First-principles data

MoMn3Al2C2 (space group P3m1) was studied in r2SCAN, where its compression modulus equals 166 GPa.

Within r2SCAN+U, monoclinic La3Mg4Sb5O21 (space group C2) is found to have a compression modulus of 156 GPa.

Within r2SCAN, Li2AuSiO4 (space group C2/c) is found to have a compression modulus of 92 GPa.

cubic Fe-Pd-Al compound FePdAl2 (space group Pm-3m) was studied in r2SCAN, where its compression modulus equals 118 GPa.